{"compound": "tetragonal zirconium oxide", "system": "+2.25% shear deformation between [110] and [001]", "measured": "unstrained ZrO2 (tetragonal, P42/nmc): band gap 5.8 eV", "method": "GLLB-SC", "calculated VBM–CBM gap [eV]": 7.21}
{"compound": "TiSn3S8", "space_group": "R-3m", "system": "+2% uniaxial strain along [1-100], other dimensions held", "method": "DFT-HSE06", "calculated VBM–CBM gap [eV]": 1.35}